compound & symmetry & case & theory & remark & result \\
\hline
(100) Pu₂Ni₂Sn surface & P4/mbm & d_slab = 7.0 Å & r2SCAN meta-GGA & not the ground state & work function 2.95 eV \\
Ti₂W₅C₃N₄ & P3m1 & O dopant on a N site (site 3 of 4), 8.33% O-doped & r2SCAN+SOC & - & density of states within about 0.4 eV of the Fermi level 0.356 states/eV per atom \\
Mg₃Y₃PdGa₂ & P31m & neutral Y vacancy, simulation box of 27 atoms & rMS-RPBEl & - & density of states within about 0.4 eV of the Fermi level 0.753 states/eV per atom \\
Mg₂Pt₆B & P4/mmm & neutral interstitial O atom, 36-atom cell, chemical potentials of the pure elements & SCAN+rVV10 & doubtful: it includes the strain energy of another functional's geometry & formation energy -0.64 eV \\